formula & system & theory & remark & wavenumber of the stiffest harmonic H mode [1/cm] & q$_{Bader}$(H) [e] \\
\hline
an O vacancy holding one H in amorphous Ga-Zn oxide (Ga:Zn = 1:2) & charge -1, with H bonded to Ga at 1.68 Å, Zn at 1.73 Å, and 2.62 Å from the nearest O & r2SCAN meta-GGA & a learned potential made the glass; this method's wavenumbers just missed their lab check & 1544 & -0.43 \\
O vacancy filled by one H in amorphous In-Ga-Zn oxide, In:Ga:Zn atomic ratio 5:1:3 & defect charge +1, H lying 2.58 Å from the closest O and bound to Zn at 1.62 Å and to In at 2.00 and 2.44 Å & r2SCAN meta-GGA & a learned potential made the glass; this method's wavenumbers just missed their lab check & 1606 & -0.46 \\
a-InGaZnO$_{4}$:H_i & -1 charge state, H–Ga bond length 1.60 Å, shortest H···O distance 2.39 Å & r2SCAN meta-GGA & a learned potential made the glass; this method's wavenumbers just missed their lab check & 1683 & -0.44 \\
O vacancy filled by one H in amorphous In-Ga-Zn oxide, In:Ga:Zn atomic ratio 2:1:2 & +1 charge state, H–In bond length 1.76 Å, shortest H···O distance 2.65 Å & r2SCAN meta-GGA & a learned potential made the glass; this method's wavenumbers just missed their lab check & 1632 & -0.39 \\
interstitial hydrogen in amorphous indium zinc oxide (In:Zn = 1:1) & charge -1, with H bonded to In at 1.88 Å, Zn at 1.99 Å, In at 2.16 Å, and 2.54 Å from the nearest O & r2SCAN meta-GGA & a learned potential made the glass; this method's wavenumbers just missed their lab check & 1341 & -0.46 \\
interstitial H in amorphous Sn-Zn oxide (Sn:Zn = 1:2) & charge -1, with H bonded to Zn at 1.62 Å, Zn at 1.67 Å, and 2.54 Å from the nearest O & r2SCAN meta-GGA & a learned potential made the glass; this method's wavenumbers just missed their lab check & 1726 & -0.42 \\
O vacancy filled by one H in amorphous In-Ga-Zn oxide, In:Ga:Zn atomic ratio 1:3:6 & q = -1, H–Ga = 1.57 Å, H–Zn = 1.75 Å, nearest O at 2.31 Å from H & r2SCAN meta-GGA & a learned potential made the glass; this method's wavenumbers just missed their lab check & 2054 & -0.45 \\
O vacancy filled by one H in amorphous In-Ga-Zn oxide, In:Ga:Zn atomic ratio 1:1:4 & defect charge -1, H bridging two Zn at 1.64 and 1.71 Å, H to nearest O 2.57 Å & r2SCAN meta-GGA & a learned potential made the glass; this method's wavenumbers just missed their lab check & 1575 & -0.42 \\
an O vacancy holding one H in amorphous In-Ga-Zn oxide (In:Ga:Zn = 1:2:1) & charge -1, with H bonded to Ga at 1.55 Å, and 2.51 Å from the nearest O & r2SCAN meta-GGA & a learned potential made the glass; this method's wavenumbers just missed their lab check & 1897 & -0.41 \\
interstitial hydrogen in amorphous indium gallium oxide (In:Ga = 3:1) & -1 charge state, H–In bond length 1.69 Å, shortest H···O distance 2.28 Å & r2SCAN meta-GGA & a learned potential made the glass; this method's wavenumbers just missed their lab check & 1933 & -0.34 \\
H_O defect, a single H in place of O, in a-Ga$_{2}$O$_{3}$ & -1 charge state, H–Ga bond length 1.53 Å, shortest H···O distance 2.65 Å & r2SCAN meta-GGA & a learned potential made the glass; this method's wavenumbers just missed their lab check & 2067 & -0.41 \\
O vacancy filled by one H in amorphous In-Ga-Zn oxide, In:Ga:Zn atomic ratio 1:4:1 & q = -1, H–Ga = 1.57 Å, H–Zn = 2.23 Å, nearest O at 2.60 Å from H & r2SCAN meta-GGA & a learned potential made the glass; this method's wavenumbers just missed their lab check & 1848 & -0.44 \\